Computed values

crystal	space group	system	theory	remark	result
InGaP2	R3m	-	r2SCAN	-	volumetric mass density 4.468 g cm⁻³; mean NN distance 2.420 Å; unit-cell parameter a 4.010 Å; cell length c 78.95 Å; mean distance d_avg of the 4 nearest atoms from the P site 2.461 Å
W2MoO6	P-31m	-	r2SCAN	-	volumetric mass density 9.508 g cm⁻³; mean NN distance 1.976 Å; unit-cell parameter a 4.814 Å; cell length c 4.870 Å; mean distance d_avg of the 6 nearest atoms from the W site 2.054 Å
Ge2 Mn1 Ni1 Sr1	I-4m2, No. 119	-	PBEsol	-	volumetric mass density 6.437 g cm⁻³; mean NN distance 2.568 Å; unit-cell parameter a 4.128 Å; cell length c 10.49 Å; mean distance d_avg of the 4 nearest atoms from the Ni site 2.400 Å
Co1 Mn2 Ni3	P3m1, No. 156	-	PBEsol	-	volumetric mass density 9.225 g cm⁻³; mean NN distance 2.415 Å; unit-cell parameter a 2.441 Å; cell length c 12.03 Å; mean distance d_avg of the 12 nearest atoms from the Mn site 2.434 Å
CoAlF6	R-3	-	r2SCAN	-	volumetric mass density 3.725 g cm⁻³; mean NN distance 1.817 Å; unit-cell parameter a 4.895 Å; cell length c 12.88 Å; mean distance d_avg of the 6 nearest atoms from the Co site 1.908 Å
ZrIr7	Fm-3m	+2% uniaxial strain along [110]	r2SCAN	-	volumetric mass density 19.85 g cm⁻³; mean NN distance 2.755 Å; distance from zirconium to the closest atom in its first coordination shell 2.755 Å; largest Zr–ligand distance in the first coordination shell 2.816 Å; average Poisson strain -0.474 %
Al1 Fe1 Ga1	P42/mmc, No. 131	-	r2SCAN	not the ground state	volumetric mass density 5.506 g cm⁻³; mean NN distance 2.475 Å; unit-cell parameter a 4.233 Å; cell length c 5.135 Å; mean distance d_avg of the 10 nearest atoms from the Fe site 2.494 Å
Ge1 Pd5 Re1	P4/mmm, No. 123	-	r2SCAN	doubtful: the run may have ended in a false, metastable or unconverged electronic or spin state	volumetric mass density 12.16 g cm⁻³; mean NN distance 2.587 Å; unit-cell parameter a 3.908 Å; cell length c 7.075 Å; mean distance d_avg of the 8 nearest atoms from the Ge site 2.518 Å
Mg5Ag6Cd	Immm	-	r2SCAN	-	volumetric mass density 6.737 g cm⁻³; mean NN distance 2.843 Å; unit-cell parameter a 4.679 Å; b 6.662 Å; cell length c 13.94 Å; mean distance d_avg of the 14 nearest atoms from the Cd site 3.070 Å
F5 Ga1 Sr1	Immm, No. 71	-	HSE06	-	volumetric mass density 3.731 g cm⁻³; mean NN distance 1.956 Å; unit-cell parameter a 3.946 Å; b 6.753 Å; cell length c 8.428 Å; mean distance d_avg of the 6 nearest atoms from the Ga site 1.909 Å
Al1 N6 Sc4 Y1	P3m1, No. 156	-	HSE06	-	volumetric mass density 4.648 g cm⁻³; mean NN distance 2.228 Å; unit-cell parameter a 3.179 Å; cell length c 15.50 Å; mean distance d_avg of the 6 nearest atoms from the Al site 2.149 Å
Gd6UO12	R-3	-	PBEsol	-	volumetric mass density 8.356 g cm⁻³; mean NN distance 2.182 Å; unit-cell parameter a 10.00 Å; cell length c 9.455 Å; mean distance d_avg of the 7 nearest atoms from the Gd site 2.374 Å